First-principles data

## amorphous InGaZnO4 (cooled at 3 K/ps), O atom (bonded to 1 In, 1 Ga and 1 Zn; to 2 In, 1 Ga and 1 Zn without the defect; 3.58 Å from the defect) at interstitial H (charge -1; as a hydroxyl; nearest metals Ga at 2.4 Å, In at 2.6 Å, Ga at 2.7 Å, Ga at 2.9 Å and Zn at 3.1 Å)
r²SCAN results
remark: not checked against measurements; a learned potential made the glass; metals trap two of the electrons, and in HSE06 such forms are almost never as stable as charge +1; without the cell's charged background, about 0.2 eV higher per unit of positive charge; with the core hole its sign may differ
initial-state ΔBE(O 1s) vs. the O mean in the defect-free film: -0.48 eV
defect-induced initial-state shift in the O 1s binding energy of the same atom: -0.86 eV